When trigonal ZrTiS4 in P-3m1, #164 is calculated with PET-OMAD-S+D3(BJ) (machine-learned potential), the cell volume per atom is 19 Å³ per atom.

We ran PBEsol on Sr2Ca2SiGeO8 in C2 and found that its cell volume per atom is 14 Å³ per atom.